{"compound": "Ba4N2HCl", "space_group": "R-3m", "method": "r2SCAN+rVV10", "hole eff. mass (ab plane) [mₑ]": 2.1, "mh* along c [mₑ]": 2.8}
{"compound": "Ag2CuZnCl6", "space_group": "P1", "method": "DFT-r2SCAN", "effective mass of holes at an angle of 11° to [101] [mₑ]": 1.2, "effective mass of holes at an angle of 16° to [10−1] [mₑ]": 3.0, "mh* (13° from b*) [mₑ]": 9.6}
{"compound": "Li2CaNiF6", "space_group": "R3", "method": "r2SCAN+U", "hole eff. mass (ab plane) [mₑ]": 35, "mh* along c [mₑ]": 21}
{"compound": "AgBi2F8", "space_group": "C2/m", "method": "DFT-r2SCAN", "effective mass of holes at an angle of 11° to [101] [mₑ]": 2.3, "b-axis hole effective mass [mₑ]": 4.0, "effective mass of holes at an angle of 15° to [10−1] [mₑ]": 12}
{"compound": "Rb2SrCaBr6", "space_group": "P21/c", "method": "r2SCAN+rVV10", "mh at 2° to [100] [mₑ]": 6.2, "hole effective mass mh* at 2° from the (001) normal [mₑ]": 11, "b-axis hole effective mass [mₑ]": 14}
{"compound": "Hg2(HF2)F3", "space_group": "Cmcm", "method": "DFT-r2SCAN", "mh* along c [mₑ]": 1.5, "hole effective mass along [100] [mₑ]": 2.3}
{"compound": "CsRb2AlS3", "space_group": "C2/m", "method": "r2SCAN+rVV10", "hole effective mass mh* at 17° from the (001) normal [mₑ]": 5.3, "b-axis hole effective mass [mₑ]": 5.5, "mh at 17° to [100] [mₑ]": 9.1}
{"compound": "C20H12Cl2N2", "space_group": "P-1", "method": "r2SCAN+rVV10", "effective mass of holes at an angle of 20° to [1−1−1] [mₑ]": 2.1, "effective mass of holes at an angle of 28° to [111] [mₑ]": 2.4, "[11−1] hole mass [mₑ]": 9.1}